First-principles data

At the r2SCAN level, Nb2Co3Ge (space group P63/mmc) shows a shear modulus of 95.2 GPa, a Young's modulus of 246 GPa, a Poisson ratio of 0.29, a density of 8.82 g/cm³, a hydrostatic bulk modulus of 197 GPa and a universal anisotropy index of 0.09. At the r2SCAN level, Y2NiGa8 (space group P4/mmm) shows a nearest neighbours (Ni–Ga) of 2.48 Å, a nearest neighbours (Ga–Ga) of 2.58 Å and a nearest neighbours (Y–Ga) of 2.97 Å. According to r2SCAN, Ca2ScHfO6 (space group P21/c) has a volume of 13 Å³ per atom. At the r2SCAN level, La6AtO12 (space group R-3) shows a volume of 17 Å³ per atom. According to r2SCAN, LiPaPt6 (space group P4/mmm) has a resistivity times mean free path along worst axis of 13.8 ×10⁻¹⁶ Ω m². At the HSE06 level, RbPuSnS3 (space group P21/m) shows a theoretical least direct gap of 1.68 eV. According to r2SCAN+U, Ra2MnPuO6 (space group Fm-3m) has a mean Bader basin volume (Ra) of 24.2 Å³, a mean Bader basin volume (Mn) of 7.1 Å³, a mean Bader basin volume (Pu) of 15.2 Å³ and a mean Bader basin volume (O) of 12.7 Å³. According to r2SCAN, NaBi2IrO6 (space group P21/c) has an energy above hull of 0.0 meV/atom, a cohesive energy of 4.25 eV/atom, a density of 8.88 g/cm³ and a formation energy with spin-orbit coupling of -1.194 eV/atom. According to r2SCAN, Cs5PuO6 (space group C2/m) has a nearest neighbours (Pu–O) of 2.02 Å and a nearest neighbours (Cs–O) of 2.90 Å. According to r2SCAN, Sc5AuGa4 (space group P4/mmm) has a states at Fermi level with spin-orbit coupling of 0.49 per eV per atom. According to r2SCAN+U, AgMn(PO4)2 (space group P-1) has a field gradient Vzz (P) of -1.08 ×10²¹ V/m² and a field gradient's asymmetry (P) of 0.66. According to HSE06, Rb2MnSiS4 (space group Fddd) has a theoretical band gap of 4.0 eV. At the r2SCAN+rVV10 shifted to the HSE06 gap level, Cs2NaLiTe2 (space group P-4m2) shows a refractive index at 589 nm (across c) of 2.22 and a refractive index at 589 nm (along c) of 2.21. According to r2SCAN, TiTa2Mn (space group P4/mmm) has a states at Fermi level with spin-orbit coupling of 0.90 per eV per atom and a cohesive energy with spin-orbit coupling of 5.74 eV/atom. At the r2SCAN+rVV10 level, KIBrF (space group R3m) shows an electron mass (in the ab plane) of 1.3 m_e and an electron mass (along c) of 0.34 m_e. At the r2SCAN level, Ba5Mg4Au4 (space group I4/m) shows a nearest neighbours (Mg–Au) of 2.82 Å and a nearest neighbours (Ba–Au) of 3.37 Å.